Calculated properties

CH2CC adsorbed on Ni(111) by rev-vdW-DF2 (remark: this method missed its lab check) -> formation energy relative to CH4(g) and H2(g) 3.65 eV
O adatom on Mo(110) precovered with 5.3 C atoms per nm², slab cell with a surface area of 1.12 nm² by RPBE//rev-vdW-DF2 (remark: the same calculation in rev-vdW-DF2 missed its lab check on clean surfaces; the surface itself rearranges; the layer rearranges into a lower form than its reference) -> formation energy relative to H2O(g) and H2(g) -1.62 eV, E_ads − E_ads(clean surface), positive if weaker -0.22 eV
SiFCH3 adspecies on the Si termination of NiSi2(111) by optB88-vdW//rev-vdW-DF2 (remark: the same calculation in rev-vdW-DF2 missed its lab check) -> formation energy ΔEf with respect to gaseous CH4, SiH4, HF and H2 -1.23 eV
SiHI2 adsorbed on Si-terminated HfSi(210) (axes b < c < a) by rev-vdW-DF2 (remark: this method missed its lab check; an adsorbate has partly split) -> formation energy referenced to gas-phase HI, SiH4 and H2 -3.62 eV
self-trapped holes (a peroxide at charge +2) in amorphous In-Ga oxide (In:Ga = 1:1), on atoms within a few Å of an O site at the top of the valence band, originally bonded to Ga at 1.91 Å, In at 2.04 Å, In at 2.13 Å, Fermi level at the conduction band minimum, against the perfect film by hybrid DFT (HSE06) (remark: a learned potential made the glass; not checked against measurements, and a related check on crystals missed; a single hole may be bound too weakly; one site in one model) -> E_form, charge state +1 2.07 eV
O interstitial in amorphous In-Ga-Zn-O (In:Ga:Zn = 2:3:1), peroxide dumbbell when relaxed at charge 0, O–Ga bonds of 1.93/1.96 Å at one end and 2.00/2.07 Å at the other, εF at CBM, vs. ½O2 by DFT (r2SCAN) (remark: a learned potential made the glass; not checked against measurements, and a related check on crystals missed; one site in one model; includes a lasting rearrangement of the glass) -> E_form, charge state -2 -0.55 eV
CH3CH2CH2CH/TiN(100) with mixed N/Ti termination by r2SCAN+rVV10//rev-vdW-DF2 (remark: the same calculation in rev-vdW-DF2 missed its lab check) -> formation energy relative to CH4(g) and H2(g) 3.74 eV
a-In-Zn-O (In:Zn = 5:1) containing an O_i defect, mean over 3 sites with 3 In + 1 Zn around the defect's anion, Fermi level at the conduction band minimum, against ½O2 by hybrid DFT (HSE06) (remark: a learned potential made the glass; not checked against measurements, and a related check on crystals missed) -> E_form, charge state -2 -0.43 eV